Simulation summary

Within HSE06 hybrid DFT, the vacancy-aluminum pair (V_{Zn}–Al_{Zn}) in B4 zinc monoxide (charge 0, spin 1/2, about C1 symmetry, nucleus: Zn with 4 O at 1.93 to 2.01 Å, 2.01 Å from the atom with the most spin) (remark: the isotropic part lacks core polarization) is found to have a principal ⁶⁷Zn hyperfine value (smallest in size) of -13.0 MHz, a principal ⁶⁷Zn hyperfine value (middle in size) of -18.9 MHz and a principal ⁶⁷Zn hyperfine value (largest in size) of -19.8 MHz.

The nitrogen-chlorine pair (N_{Se}–Cl_{Se}) in 2H-tungsten(IV) selenide (2H polytype, at the measured lattice, charge 0, atom: N with 3 W at 2.00 Å, part of the defect) was studied in HSE06 ΔSCF on r²SCAN geometries (remark: such values missed their lab check), where its core-level N 1s binding-energy shift (relative to N on Se's site at charge -1) equals 0.65 eV.

The reaction C4H10O3P* + H2 → BuPO3H2 + H* at a full inhibitor layer of butylphosphonic acid (bound by BuPO3H2 + OH* → PC4H10O3* + H2O; 5.4 per nm²) on a-Al2O3 slab with 7.2 surface OH per nm² (1.11 nm² surface unit cell, gas-phase pressure of 10 Pa) was studied in transition-state theory on r²SCAN+rVV10 (remark: this method missed its lab check on layers' densities and losses; one patch of a glass that a learned potential made; other bonds change too; the reference surface relaxed to a lower form; the slab has a lower form), where its Arrhenius activation energy of desorption of the gaseous product (250 °C) equals 1.06 eV, its log10 of the prefactor of desorption of the gaseous product in s⁻¹ (250 °C) equals 22.3 and its log10 of the rate constant of desorption of the gaseous product in s⁻¹ (250 °C) equals 12.1.

the elementary step acac* → CH3CCHC(CH3)O* + O* on CoAl(110) terminated by both Al and Co (acac: acetylacetonate) was studied in harmonic transition-state theory on optB88-vdW//rev-vdW-DF2 (remark: the same calculation in rev-vdW-DF2 missed its lab check on barriers), where its log10 of the forward rate constant in s⁻¹ (200 °C) equals 8.8, its log10 of the forward rate constant in s⁻¹ (300 °C) equals 9.6, its log10 of the forward rate constant in s⁻¹ (400 °C) equals 10.1 and its log10 of the backward rate constant in s⁻¹ (300 °C, per site at unit coverages) equals 5.8.

An O atom (bonded to 2 Ga and 2 Zn; 4.00 Å from the defect) at interstitial H (charge -1; as H on metal; nearest metals In at 1.8 Å, In at 1.8 Å, Ga at 2.7 Å, Ga at 3.1 Å and In at 3.2 Å) in am-InGaZnO4 was studied in LAK on r²SCAN geometries (remark: such values missed their lab check; a learned potential made the glass; usually not the lowest form at this charge), where its quadrupole coupling C_Q of ¹⁷O equals 2.97 MHz.

diffusion of the interstitial N along the Σ3 (112)[1-10] symmetric tilt grain boundary in CsCl-type IrAl was studied in RPBE (remark: not checked against measurements), where its migration barrier (along [1-10]) equals 1.19 eV, its migration barrier (along [11-1]) equals 1.70 eV, its migration barrier in the easiest direction minus the bulk's equals 0.75 eV and its migration barrier in the easiest direction minus the bulk's, plus the segregation energy equals -1.08 eV.

Within ωB97M-V//r²SCAN+rVV10, the reaction Al(OCH3)* + 2 F* → Al vacancy + AlF2(OCH3)(g) at a top Al atom (originally bonded to 4 F and 2 O) on amorphous AlOF (a-AlOF) (on a reconstructed surface, cell area 1.39 nm²) (remark: not checked against measurements; one site of one small amorphous model) is found to have a desorption energy of the etch product of 5.83 eV.

Within a mean-field microkinetic model on optB88-vdW//rev-vdW-DF2 (worse than guessing on published processes), thermal ALD Rh on Rh(111), pulse sequence RhH(CO)4 → HI → H2 (doses: 10 Pa for 2 s then 100 Pa for 10 s then 100 Pa for 10 s, with 5 s purges) (remark: this model missed its lab check; the model has no sink for the precursor's carbon, so any that stays limits growth; unlimited, CVD-like growth from an endless supply of gas) is found to have a net Rh growth per cycle (300 °C) of 150000 atoms/nm² and a net Rh growth per cycle (400 °C) of 140000 atoms/nm².

α-PbO2-type TiO2 with 1 W for Ti and 2 N for O in 8 formula units (lowest arrangement found, stress-free, space group C2) was studied in HSE06 on r²SCAN+rVV10 geometries (remark: not checked against measurements; the α-PbO2-type cell's phonons weren't tested), where its calculated band gap equals 3.26 eV.

Within HSE06 ΔSCF on r²SCAN+rVV10 geometries, a Mo atom (in Cl4HMoO; bonded to O and 4 Cl, and to O of the surface) of the adsorbed product of the step O-H* + MoOCl4 → O-MoCl4(OH)* on α-cristobalite SiO2(101) surface with 4.9 single silanol groups per nm² (at a coverage of 0.61/nm²) (remark: its lab check passed, but had no case like this; its calibration, in a metal, may not carry over; the product may have lower forms; less sure, as electrons probably drifted into a level that the hole pulls down; functionals disagree widely; less sure for a transition metal in a compound) is found to have a core-level Mo 3d5/2 binding energy (from the vacuum level of the adsorbate-free surface, calibrated to one measured line) of 240.25 eV.

the Ir2Si-terminated MnP-type IrSi(101) / 7.3 F atoms per nm² / Ir2Si-terminated MnP-type IrSi(101) junction (stack order from bottom to top, close-packed directions parallel, twin-related electrodes) was studied in LAK + Landauer transport (remark: the same calculation in r2SCAN missed its lab check on sharp joins of pure metals; an idealized interface; may not be converged; a lower structure may exist), where its specific resistance equals 9.66 fΩ m², its mean electron reflection probability equals 69.5 % and its Landauer conductance per area equals 0.07193 ×10¹⁵ S/m².

a single Ta adatom on uncoated GaAs(110) (reactive adsorption included) was studied in rev-vdW-DF2 (remark: the same calculation in r2SCAN+rVV10 missed its lab check; it reacts with the surface, and a lower structure may well be missing), where its binding energy against the free atom (positive if bound) equals 5.50 eV.

Within RPBE//r²SCAN+rVV10, the reaction 1/2 Cl2(g) → Cl(surface) on Cl-covered Cu(111) at a coverage of 13.7 Cl atoms/nm², starting from the clean surface (lateral cell area of 0.66 nm²) (remark: r2SCAN+rVV10 missed its lab check; a rebuilt layer, which a real surface needn't reach) is found to have a mean reaction energy (from zero up to this coverage) of -1.03 eV and a mean reaction energy (from 9.1 per nm² up to this coverage) of -1.00 eV.

a bilayer of WSSe (S-W-Se from the bottom) on MoSSe (Se-Mo-S from the bottom) in AbA BaB stacking (stacking listed bottom to top, anions in uppercase, layers strained to a common in-plane lattice constant) was studied in optB86b-vdW (remark: not checked against measurements), where its valence band maximum relative to the vacuum above equals -4.795 eV and its conduction band minimum relative to the vacuum above equals -3.787 eV.

Within ωB97M-V//r²SCAN+rVV10, the reaction Ga(Me2amd)3* + 3 H* (on O) → Ga vacancy holding 3 H + Ga(Me2amd)3(g) (Me2amd = N,N'-dimethylacetamidinate) at a top Ga atom (originally bonded to 3 O) on adsorbate-free β-Ga2O3(010) (lateral cell area of 1.37 nm²) (remark: not checked against measurements; a state may be metastable; crowded by its periodic images; the surface is metastable, as it has a lower form) is found to have a desorption energy of the etch product of 5.25 eV.

A Ga atom (neighbours O at 1.85, 1.87, 1.92, 2.01 and 2.07 Å; nearest metal Ga at 2.80 Å; 5.24 Å from the defect) at an O vacancy (charge +1; the missing O was bonded to 2 In, 1 Ga and 1 Zn; nearest metals In at 2.0 Å, In at 2.0 Å, Ga at 2.2 Å, Zn at 2.5 Å and Zn at 3.6 Å) in a-InGaZnO (In:Ga:Zn = 1:3:2) was studied in r2SCAN meta-GGA (remark: not checked against measurements; a learned potential made the glass; this method's Ga and In couplings were 30 to 70% too small in two measured radicals; the isotropic part lacks core polarization; this form is never the stable one in HSE06), where its isotropic ⁶⁹Ga hyperfine coupling equals 49.9 MHz, its principal ⁶⁹Ga hyperfine value (smallest in size) equals 48.1 MHz, its principal ⁶⁹Ga hyperfine value (middle in size) equals 48.5 MHz and its principal ⁶⁹Ga hyperfine value (largest in size) equals 53.1 MHz.

the gas-phase dissociative ionization e⁻ + AlCl2(OEt) → AlCl(OEt)⁺ + Cl + 2 e⁻ was studied in r²SCAN-D4//ωB97X-D3(BJ) (remark: not checked against measurements), where its thermochemical threshold energy at 0 K equals 12.19 eV.

La,Gd-codoped t-HfO2 (P42/nmc) with 6.25% La and 6.25% Gd on the cation sublattice and 3.12% of O sites vacant for charge compensation (σ = 0, single SQS configuration, Hf28La2Gd2O62) was studied in DFT (PBEsol) (remark: not checked against measurements; the tetragonal cell is distorted, and is tetragonal only on average), where its mean optical permittivity equals 5.08.

Within RPBE//rev-vdW-DF2, the reaction Ru(CH2CHCHCH2)(PhEt)* → Ru(CH2CHCHCH2)* + PhEt* on Ru(0001) precovered with 7.5 NH per nm² (1.59 nm² cell, PhEt: ethylbenzene) (remark: the saddle is mainly another motion than the bond's breaking) is found to have an energy of the transition state relative to the gas-phase reactant of 3.00 eV and an energy of the transition state less that on the clean surface, both relative to the gas of 3.32 eV.

a parallel InSe bilayer at 50% of the interlayer displacement from AbbA BccB to AbbA CaaC stacking (stacking order: bottom → top, anions: uppercase, applied field: D/ε0 out of plane, positive direction: up, geometry: fixed) was studied in DFT-LDA (remark: not checked against measurements), where its energy relative to AbbA BccB stacking at 2 V/nm equals 20.83 meV per unit cell.

Within r2SCAN meta-GGA, substitutional copper on the silicon site in 3C-carborundum (F-43m) (minimum-energy configuration at every charge state) (remark: the spin is unsure; not checked against measurements) is found to have a lowest principal value of the elastic dipole (positive if it expands the crystal) (charge +1, Fermi level at the valence band top) of -1.0 eV, a middle principal value of the elastic dipole (positive if it expands the crystal) (charge +1, Fermi level at the valence band top) of 6.2 eV and a highest principal value of the elastic dipole (positive if it expands the crystal) (charge +1, Fermi level at the valence band top) of 6.2 eV.

Within r²SCAN+rVV10, the ZrN(100)-supported Co_4 cluster (bare support) (no reaction with the surface) (remark: this method missed its lab check) is found to have an energy of the heaped or upright form less the flat-lying form of -0.26 eV.

Within HSE06 on r²SCAN+rVV10 geometries, non-polar orthorhombic (Pbcn) HfO2 with N on 9.38% of the anion sites and compensating vacancies on 4.69% of the O sites (unstrained Hf32O55N6 supercell) (remark: not checked against measurements) is found to have an energy relative to the polar Pca21 phase of 108.1 meV per formula unit.

An interstitial titanium atom in rhombohedral diantimony tritelluride (R-3m) was studied in r²SCAN+rVV10 with HSE06 band edges (remark: an unsure finite-size correction; a lower state may be missing; spin-orbit coupling matters here, and is left out; less sure for a partly filled d or f shell; this method missed its lab check), where its transition level above valence band (+2/+1) equals 0.42 eV and its transition level below conduction band (+2/+1) equals 0.01 eV.